First-principles data

| Crystal | Symmetry | System | Theory | Result |
|---|---|---|---|---|
| Cr3N | C2221 | - | r2SCAN | density 6.14 g/cm³; energy above competing phases 162 meV/atom; cohesive energy 4.08 eV/atom; states at Fermi level 0.41 per eV per atom |
| NbP2 | C2/m, No. 12 | (20-1) slab | r2SCAN | surface energy 1.49 J/m2 |
| Ti3Rh3Si2P | P-6 | - | r²SCAN+rVV10 | volume 14.0 Å³/atom |
| Rb4Hf4Ge3O16 | Pc, No. 7 | - | r²SCANh, of the electrons alone, at long wavelengths | birefringence 0.007; refractive index 1.586 |
| AgCu3O2 | I4132, No. 214 | (211) slab | r²SCAN+U | surface energy 0.96 J/m2 |
| LiGaB2O5 | Ima2 | - | r2SCAN | electronic permittivity 3.12; lowest optical vibration at Γ 152 cm⁻¹; highest vibration at Γ, with the longitudinal shift 1511 cm⁻¹ |
| KGa2F6 | F-43m, No. 216 | - | r2SCAN | energy of formation -2.67 eV/atom |
| Hf3V4O16 | P-4m2, No. 115 | spin-paired calculation | r²SCAN+U | volume 12.3 Å³/atom |